First-principles data

| Crystal | Space group | Case | Theory | Remark | Defect formation enthalpy ΔHf [eV] |
|---|---|---|---|---|---|
| WSe2 | - | neutral Se-on-W antisite in a sheet, 36-atom cell, W-rich | PW91 | doubtful: it includes the strain energy of another functional's geometry | 5.97 |
| CdHg2Zn3Te6 (cadmium mercury zinc telluride) | P3m1 | neutral Hg-site vacancy (V_Hg) (site 1 of 2), 36-atom cell, from the pure elements | DFT-LDA | - | 0.99 |
| hexagonal lutetium disilicide | - | neutral Lu-site vacancy (V_Lu), 36-atom cell, Si-rich | optB88-vdW | doubtful: it includes the strain energy of another functional's geometry | 1.36 |
| GaAlO3 | R32 | neutral H interstitial, 40-atom cell, from the pure elements | PBE+D3(BJ) | doubtful: it includes the strain energy of another functional's geometry | 3.49 |
| niobium(IV) selenide (NbSe2) | P63/mmc | neutral Nb-site vacancy (V_Nb), 24-atom cell, Nb-rich | PET-MAD-S 1.6 (machine-learned potential) | doubtful: it includes the strain energy of another functional's geometry | 4.77 |
| SnGe2Si3N8 | Pm | neutral Si-on-Ge antisite (Si_Ge) (site 1 of 2), 42-atom cell, from the pure elements | PBE+D3 | doubtful: it includes the strain energy of another functional's geometry | -2.66 |
| hunchunite (Au2Pb) | - | neutral Pb-site vacancy (V_Pb), 24-atom cell, Pb-rich | r2SCAN+rVV10 | doubtful | 0.88 |
| Ti4InAlC2 (titanium indium aluminum carbide) | P-6m2 | neutral Al-site vacancy (V_Al), under -1.5% of biaxial strain in the (0001) plane, 32-atom cell, from the pure elements | PET-OMAD-S (machine-learned potential) | - | 2.53 |
| Al | Fm-3m | neutral C interstitial, 27-atom cell, from the pure elements | AM05 | doubtful: it includes the strain energy of another functional's geometry | 1.58 |
| NbW3Se8 (niobium tungsten selenide) | Pmm2 | neutral Nb-on-W antisite (Nb_W) (site 1 of 3), 24-atom cell, from the pure elements | r2SCAN+D3(BJ) | - | -1.04 |
| ordered AlSe0.5S0.5 | P-6m2 | neutral S-site vacancy (V_S), under +1.5% of biaxial strain in the (0001) plane (on the ordered crystal's own axes), 32-atom cell, from the pure elements | PET-OMat-S+D3(BJ) (machine-learned potential) | - | 4.08 |
| zinc-blende ZnS | F-43m | neutral Zn-site vacancy (V_Zn), 32-atom cell, S-rich | SevenNet-0 (machine-learned potential) | - | 1.63 |
| cubic spinel cadmium indium oxide | - | neutral O-site vacancy (V_O), 28-atom cell, from the pure elements | PBE+D3(BJ) | doubtful: it includes the strain energy of another functional's geometry | 3.72 |
| HfTa2C3 (hafnium tantalum carbide) | Immm | neutral C-site vacancy (V_C) (site 1 of 2), 30-atom cell, from the pure elements | r2SCAN meta-GGA | - | 1.16 |
| Ta4N4SeS3 | I4mm | neutral S-site vacancy (V_S) (next to 4 N, 2 S, 2 Se and 5 Ta), 24-atom cell, from the pure elements | DFT (PBEsol) | - | 1.38 |
| W3MoSi8 | P2/m | neutral W vacancy (site 1 of 2), 24-atom cell, from the pure elements | SCAN | doubtful: it includes the strain energy of another functional's geometry | 3.42 |
| silicon(IV) oxide (SiO2) | Imma | neutral O-site vacancy (V_O) (site 2 of 3), 36-atom cell, O-rich | MACE-MPA-0 (machine-learned potential) | - | 6.00 |
| GaP | R-3m | neutral Ga vacancy, 28-atom cell, P-rich | DFT (PBEsol) | - | 2.35 |
| Sr2MnO4 (strontium manganese oxide) | I4/mmm | neutral Mn-site vacancy (V_Mn), 28-atom cell, from the pure elements | PW91 | doubtful: it includes the strain energy of another functional's geometry | 8.55 |
| niobium monophosphide (NbP) | I41md | neutral native Nb interstitial (Nb_i), 36-atom cell, P-rich | PET-OMAD-S (machine-learned potential) | - | 6.52 |
| AlBAs2 | R3m | neutral As-on-Al antisite, 28-atom cell, from the pure elements | DFT-LDA | - | 2.07 |
| SmSI-type hafnium chloronitride | - | neutral Li in an interstitial position (Li_i), under +1.6% of biaxial strain in the (0001) plane (on the ordered crystal's own axes), 24-atom cell, from the pure elements | DFT-LDA | doubtful: it includes the strain energy of another functional's geometry | -1.10 |
| LaGaSc2O6 (lanthanum gallium scandium oxide) | R3 | neutral Sc-site vacancy (V_Sc) (site 1 of 2), 40-atom cell, from the pure elements | SevenNet-l3i5+D3(BJ) (machine-learned potential) | - | 11.52 |
| t-hafnium(IV) oxide | - | neutral O-site vacancy (V_O), 24-atom cell, Hf-rich | r2SCAN meta-GGA | - | 0.91 |